Simulation summary

Crystal & Symmetry & System & Theory & Result \\
\hline
orthorhombic NbV(1 0 0) surface & Cmmm, orthorhombic & d_slab = 8.0 Å & PBE & density of electronic states g(E) within roughly 0.2 eV on either side of the Fermi level 1.286 states/eV per atom \\
fluorite-type CoSi2 & Fm-3m & (110) surface, 5.7 Å film & PET-OMat-S (machine-learned potential) & surface formation energy 1.64 J m⁻² \\